## perovskite SmTiO3
r²SCAN results
volume: 12 Å3/atom

## Zn2Sb(BO3)3 [#165]
DD-r2SCANH with spin-orbit coupling results
calculated band gap: 4.8 eV

## CoIr3 [#221]
r²SCAN results
ΔHf: 0.0 eV atom⁻¹

## Ag16Cd8RuSi7Se24S8 [Cm]
HSEsol results
calculated band gap: 1.2 eV

## ordered MgSe0.5S1.5 [#4], (001) surface
r2SCAN+rVV10 results
surface energy γ: 0.6 J/m²

## Hg2CdSeS2 [#44]
HSE06 results
calculated Eg (direct): 0.69 eV
calculated band-gap energy (incl. SOC): 0.65 eV
theoretical density: 6.75 g cm⁻³
formation energy ΔEcp relative to the most competing phases: 20 meV/atom

## LaAl3C3 [P63/mmc]
r²SCAN results
K0: 151 GPa

## lead lutetium tantalate [#14]
r2SCAN+rVV10 results
K0: 127 GPa

## LiSn4Se8 [#166], (01-15) surface
r²SCAN results
surface energy γ: 0.2 J/m²

## LiMg6Ni [#139], (103) surface, NSP calculation
r²SCAN results
surface energy γ: 0.9 J/m²

## NaTa11B4Bi2 [#59]
r²SCAN results
theoretical density: 13.48 g cm⁻³
formation energy ΔEcp relative to the most competing phases: 58 meV/atom
cohesive energy Ec: 6.95 eV atom⁻¹
DOS at EF: 0.50 per eV per atom

## W3Pt2C2 [#194]
r²SCAN results
theoretical density: 18.12 g cm⁻³
formation energy ΔEcp relative to the most competing phases: 68 meV/atom
cohesive energy Ec: 7.40 eV atom⁻¹
DOS at EF: 0.43 per eV per atom

## FeNi5Ga2 [P4/mmm]
r²SCAN results
max. atomic moment: 2.84 Bohr magnetons
magnetic polarization J: 0.53 T
magnitude of the spin polarisation P at the Fermi energy: 59 %
magnetic energy difference ΔE = E_other − EFM (lowest-energy other order): 17 meV per magnetic atom

## BiNb2S4 [R-3m]
optB88-vdW results
calculated band gap: 0.0 eV

## CaV2O4 [#141]
HSE06 results
ΔHf: -2.8 eV atom⁻¹

## Mg4Ti3O10 [P1]
HSE06 results
ΔHf: -3.0 eV atom⁻¹